First-principles data

Calculations on monoclinic Pb6S3Se2Te in C2/m, monoclinic with DFT-HSE06 yield a calculated smallest direct gap of 0.852 eV. With MS2, we obtain for KAg2YCl6 in R-3 a calculated smallest direct gap of 3.581 eV. Calculations on tetragonal GaN3Sc2 in I4/mmm, tetragonal (+2% biaxial strain in (001), no Poisson relaxation) with DFT-HSE06 yield a calculated smallest direct gap of 1.641 eV, an energy relative to the unstrained cell of 12.00 meV/atom and a mean in-plane stress, positive in tension of 8.601 GPa. With DFT-HSE06, we obtain for tetragonal Al2GaP2Sb in I-4m2, tetragonal ((001) plane strained biaxially by +1%) a calculated smallest direct gap of 1.773 eV. Calculations on ZrSn3S8 in R-3m (on the lattice of ZrSn3Se8) with r2SCAN+rVV10 yield a calculated smallest direct gap of 0.848 eV. Calculations on monoclinic GeHf2S4Se2 in Cm, monoclinic (uniaxially strained by -0.5% along [010]) with B3LYP yield a calculated smallest direct gap of 1.686 eV. With B3LYP+SOC, we obtain for rhombohedral AlAs7In6 in R3m, rhombohedral (fixed In6AlP7 cell) a calculated smallest direct gap of 1.249 eV. Calculations on trigonal ordered In0.5Ga0.5Te in P3m1, trigonal with HISS yield a calculated smallest direct gap of 1.214 eV.